Q: What does r2SCAN give for a cubic ZrN(001) slab (6.8 Å thick film)?
A: The mean distance to the nearest neighbour is 2.230 Å, the distance between the film's outermost nuclei is 4.742 Å and the shortest distance between two atoms is 2.160 Å.

Task: estimate the WC result for a 2D sheet of GeAs.
Answer: hole mass (harmonic mean over directions) 0.757 m_e

Task: estimate the PBEsol+D3(BJ) result for RbLaF<sub>4</sub> (R-3m).
Answer: formation energy -3.9 eV/atom

Q: What does PBE give for a Sn<sub>Zn</sub><sup>×</sup> center in a sheet of Sn<sub>2</sub>ZnO<sub>3</sub> (36-atom simulation cell) (remark: doubtful)?
A: The ionization energy is 5.2 eV.

Q: What does PBEsol give for a Sc<sub>In</sub> center in InRu (Pm-3m) (1-in-16 replacement)?
A: The substitution energy is -1.7 eV.

Task: estimate the r2SCAN+D4 result for a Li<sub>4</sub>AgCuSb<sub>2</sub>(11-20) slab (R3m) (6.9 Å thick film).
Answer: calculated smallest direct gap 0.244 eV

Task: estimate the PBE result for a Zn<sub>Al</sub> center (next to 11 Al, 2 Cu and 2 Ir) in IrCu<sub>3</sub>Al<sub>8</sub> (C222) (x_Zn = 3.12%).
Answer: lattice constant a 4.930 Å, mean distance from the doped site to its 15 nearest neighbours 2.963 Å and change in volume per atom -0.031 %

Task: estimate the PBEsol result for HfTeF<sub>2</sub> (P4/mmm).
Answer: lattice constant a 4.103 Å, lattice constant c 5.473 Å, density 6.203 g/cm³ and mean distance to the nearest neighbour 2.223 Å